| formula | symmetry | system | theory | work function [eV] |
|---|---|---|---|---|
| TiNbO4 (100) surface | I-4m2 | 5.9 Å thick film | LDA | 3.81 |
| B20 RuGe (001) surface | P2_13 | 4.8 Å thick film | LDA | 4.98 |